Calculated properties

Q: What does HSE06 give for the (11-20) surface of rhombohedral In5N2PAs2 (No. 160) (3.9 Å thick film)?
A: The ionisation energy is 5.82 eV.

Task: estimate the HSE06 result for the (11-20) surface of rhombohedral CdHg3Te4 (No. 160) (11.5 Å thick film).
Answer: ionisation energy 5.38 eV